defect chalcopyrite HgAl2Se4 in I-4, +1.5% biaxial strain in the (110) plane; DFT-PBEsol; lowest zone-centre optic mode frequency (negative when imaginary): 48.54 cm⁻¹; mean clamped-ion dielectric constant: 7.398; mean long-wavelength refractive index: 2.720
AlCu3In2O6 in C2/m, +2% uniaxial strain along [100]; DFT-PBEsol; energy difference ΔE with respect to the unstrained lattice: 3.896 meV/atom; longitudinal stress in uniaxial tension (+) or compression (−): 5.228 GPa
AlBi2CoO6 in P4/mmm; MACE-MPA-0 (machine-learned potential); lowest zone-centre optic mode frequency (negative when imaginary): -243.8 cm⁻¹
HfN2Zr in P-6m2; vdW-DF-C09 (remark: doubtful); ⟨vF⟩: 4.832 10⁵ m/s